DFT results

tetragonal Cu$_2$SrSb$_2$ in P4/nmm, No. 129 was studied in r²SCAN+rVV10, where its cell volume per atom equals 22.1 Å³/atom.
orthorhombic InLaTe$_2$ in Amm2, No. 38 was studied in hybrid DFT (HSE06), where its net magnetization equals 0.00 μB/atom.